Crystal & Symmetry & Case & Functional & Remark & Result \\
\hline
gaseous Li(Me-amd)⁺ & - & doublet, cation of: (N,N'-dimethylacetamidinato)lithium & ωB97X-D3(BJ) & - & center–ligand internuclear distance R(Li–N) 1.987 angstrom; bond angle ∠(N–Li–N) 67 ° \\
the gas-phase dissociation TeCl(NMe2) → TeCl + NMe2 & - & - & B2GP-PLYP-D3(BJ)//ωB97X-D3(BJ) & not checked against measurements & BDE(0 K) 2.01 eV \\
a free-standing (001) film of 4 cation layers cut from polar orthorhombic (Pca21) Hf0.5Zr0.5O2 & - & polar axis c, Hf and Zr in alternate planes, with 2 × (O replaced by 2 F) on each face per 26 Å² cell, faces named by its polarization as cut & r2SCAN on r2SCAN+rVV10 geometries & not checked against measurements & E$_{rel}$ of the parent crystal (reference: bulk monoclinic P21/c) 55.3 meV per cation \\
gaseous MoCl5 in the saturated vapor over solid Mo2Cl10 & - & molecular crystal, space group P-1, 1 formula unit per primitive cell & rev-vdW-DF2 & this method missed its lab check on differences between like compounds; melting and decomposition are ignored; the crystal has an imaginary mode; the crystal's vibrations may need more k-points; the crystal's electronic state is unsure; this functional's sublimation energies depend on the pseudopotentials & vapour-phase mole fraction at the temperature where the vapour pressure reaches 1 Torr 1 \\
gaseous Nb(NMe2)2⁺ & - & triplet, cation of: bis(dimethylamido)niobium & ωB97X-D3(BJ) & - & center–ligand internuclear distance R(Nb–N) 1.894 angstrom; bond angle ∠(N–Nb–N) 119 ° \\
the reaction CH3CHOH* → CH3CHO* + H* on Rh(111) & - & - & harmonic transition-state theory on rev-vdW-DF2 & this method missed its lab check on barriers & log10 k$_{fwd}$ (s⁻¹) at 200 °C 7.6; log10 k$_{fwd}$ (s⁻¹) at 300 °C 8.6; log10 k$_{fwd}$ (s⁻¹) at 400 °C 9.3; log10 of the backward rate constant in site⁻¹ s⁻¹ at 300 °C and unit coverages 5.3 \\
formation of Al* and CH$_{3}$CH(CH$_{3}$)O* from Al(CH$_{3}$CH(CH$_{3}$)O)* over the Al-terminated (110) facet of Al$_{3}$Ti & - & - & RPBE//rev-vdW-DF2 & - & activation energy from the adsorbed reactant 0.76 eV \\
step in which adsorbed CH2CNCH and adsorbed O react to give adsorbed CH2CNC and adsorbed OH on Ir(111) & - & - & r2SCAN+rVV10//rev-vdW-DF2 & not checked against measurements & ΔE$_{rxn}$ (species adsorbed separately) 0.22 eV \\
bixbyite indium oxide & Ia-3 & In-site Cr (Cr$_\text{In}$), on the In site with 6 O neighbours at a mean 2.19 Å, net spin 1 μB at charge +2 and 2 μB at charge +1 & r2SCAN meta-GGA & from an extrapolated curve; such barriers missed their lab check, and real ones can be far lower & classical electron capture barrier at charge +2 from the configuration coordinate diagram 0.02 eV; Marcus barrier for electron capture in charge state +2 0.04 eV \\
gaseous PMe & - & name: methylphosphorus & binary-encounter-Bethe (BEB) theory on Hartree-Fock orbitals with an ωB97M-V threshold & not checked against measurements & total electron impact ionisation cross-section at 70 eV 6.93 Å²; total electron impact ionisation cross-section at 100 eV 6.48 Å²; total electron impact ionisation cross-section at 200 eV 4.85 Å²; total electron impact ionisation cross-section at 500 eV 2.72 Å²; total electron impact ionisation cross-section at 1000 eV 1.62 Å² \\
amorphous In-Ga oxide (In:Ga = 1:2) & - & 12 O atoms (those within 4 Å of the defect) at an O vacancy (charge 0; the missing O was bonded to 4 In; nearest metals In at 1.9 Å, In at 2.1 Å, In at 2.2 Å, Ga at 3.3 Å and In at 3.6 Å) & r2SCAN meta-GGA & not checked against measurements; a learned potential made the glass & initial-state ⟨E$_{B}$(defect) − E$_{B}$(no defect)⟩ for the O 1s level of the same atoms -0.09 eV \\
β-silicon nitride & - & Si-site Ta (Ta$_\text{Si}$), charge 0, spin 1/2, about Cs symmetry, nucleus: Ta with 5 N at 1.94 to 2.73 Å, part of the defect and with the most spin & HSE06 hybrid DFT & - & net unpaired spin inside the atomic Voronoi polyhedron 0.625 electrons; s-orbital spin population in the atom's PAW sphere 0.118 electrons; p contribution to the site's PAW-sphere spin magnetisation 0.002 electrons; d contribution to the site's PAW-sphere spin magnetisation 0.587 electrons; f-projected spin magnetization within the atom's PAW sphere 0.001 electrons \\
one K adatom on defective free-standing monolayer 1T-PtSe$_{2}$ (one Pt vacancy) & - & - & rev-vdW-DF2 on r2SCAN+rVV10 geometries & the same calculation in r2SCAN+rVV10 missed its lab check; a much deeper state that heals the lattice may be missing & adsorption energy at the most stable site, relative to the isolated atom (positive = bound) 2.58 eV; energy change from an adatom on the pristine sheet to the most stable site -0.80 eV \\
elementary step cyclo[CCHCHCHCHCH]* → cyclo[CCCHCHCHCH]* + H* on the Ru(10-11) surface & - & - & RPBE//rev-vdW-DF2 & not checked against measurements & ΔE$_{rxn}$ (species adsorbed separately) -0.21 eV \\
low-density amorphous InGaZnO$_{4}$ (mass density 4.75 g/cm³) containing an O_i defect & - & at a site where it rests at charge 0 as a peroxide ion, with O bonded to Zn at 1.92 Å, In at 2.20 Å, and O bonded to In at 2.14 Å, In at 2.31 Å, Fermi level at the conduction band minimum, against ½O2 & r2SCAN meta-GGA & a learned potential made the glass; not checked against measurements, and a related check on crystals missed; a single hole may be bound too weakly; one site in one model; includes a lasting rearrangement of the glass & defect formation energy, q = -1 0.24 eV \\
reactant complex of the gas-phase insertion Si(CH3)3(N(CH3)2) + SiCl2 → CH3N(CH3)Si(CH3)2SiCl2CH3 & - & singlet & ωB97M-V//ωB97X-D3(BJ) & not checked against measurements & enthalpy relative to the separated reactants at 298 K -98.2 kJ/mol \\